Simulation summary

HfZrO4 (HZO) (Pc), (010) face, t_film = 10.5 Å | DFT-PBEsol | electron affinity (EA): 3.26 eV
CdMnS2 (R3m), (11-20) face, t_film = 8.2 Å | DFT-PBE (remark: not the ground state) | average nearest-neighbor distance: 2.401 Å | extent of the slab's atomic coordinates along the surface normal: 6.639 Å | shortest interatomic distance d_min: 2.332 Å
Na3BiO4 (I-42m), (100) surface, 7.9 Å film | DFT (LDA) | electron affinity (EA): 5.15 eV
ZnS (zinc sulphide), (10-10)-oriented slab, ≈10 Å thick, S → O substitution at the outermost S sites | DFT-PBE | average nearest-neighbor distance: 2.142 Å | thickness excluding van der Waals radii: 6.633 Å | separation between a replacement atom and the closest atom in the rest of the thin film: 1.885 Å